Calculated properties

[binary-encounter-Bethe (BEB) theory on G0W0 levels//ωB97X-D3(BJ)] gaseous GaMe2(NEtMe), name: (ethylmethylamido)dimethylgallium (remark: not checked against measurements): rate coefficient for ionization by electron impact (Maxwell–Boltzmann distribution, k_BT_e = 2 eV) = 6.5e-16 m³/s, rate coefficient for ionization by electron impact (Maxwell–Boltzmann distribution, k_BT_e = 3 eV) = 4.7e-15 m³/s, rate coefficient for ionization by electron impact (Maxwell–Boltzmann distribution, k_BT_e = 5 eV) = 2.9e-14 m³/s, rate coefficient for ionization by electron impact (Maxwell–Boltzmann distribution, k_BT_e = 10 eV) = 1.5e-13 m³/s
[binary-encounter-Bethe (BEB) theory on G0W0 levels//ωB97X-D3(BJ)] gaseous SeHEt, name: ethylhydridoselenium (remark: not checked against measurements): rate coefficient for ionization by electron impact (Maxwell–Boltzmann distribution, k_BT_e = 2 eV) = 4.6e-16 m³/s, rate coefficient for ionization by electron impact (Maxwell–Boltzmann distribution, k_BT_e = 3 eV) = 3.2e-15 m³/s, rate coefficient for ionization by electron impact (Maxwell–Boltzmann distribution, k_BT_e = 5 eV) = 1.8e-14 m³/s, rate coefficient for ionization by electron impact (Maxwell–Boltzmann distribution, k_BT_e = 10 eV) = 8.5e-14 m³/s